First-principles data

Y6GeP2Se3 (P-1) / HSE12 / density of states within about 0.4 eV of the Fermi level 0.235 states/eV per atom
La2Zn5Al3 (P-4m2), neutral La vacancy, 40-atom cell / r²SCAN / density of states within about 0.4 eV of the Fermi level 0.425 states/eV per atom
La4B2N5 (C2/m), neutral B vacancy, 33-atom cell / rSCAN / density of states within about 0.4 eV of the Fermi level 0.098 states/eV per atom
Hf4TiC2N3 (Immm, orthorhombic), Cl_C, substitution level 1/6 / SOGGA / density of states within about 0.4 eV of the Fermi level 0.334 states/eV per atom
Au5Ag4 (I4/mmm, tetragonal), Hg_Au (next to 4 Ag and 8 Au), substitution level 1/15 / r²SCAN / density of states within about 0.4 eV of the Fermi level 0.294 states/eV per atom
TiCuB (Cmcm, orthorhombic) / r²SCAN+D3(BJ)-ATM / density of states within about 0.4 eV of the Fermi level 0.298 states/eV per atom
CuAuO2 (P6_3/mmc, hexagonal), S_O, substitution level 1/16 / r²SCAN+rVV10 / density of states within about 0.4 eV of the Fermi level 0.377 states/eV per atom / spin polarisation near the Fermi level -8.02 % / net spin moment of the cell 12.89 μB / largest spin moment on one atom 0.903 μB
Cr5Ir4 (I4/mmm, tetragonal) / PBEsol / density of states within about 0.4 eV of the Fermi level 1.240 states/eV per atom / highest zone-centre vibration of the computed cell 273.2 cm⁻¹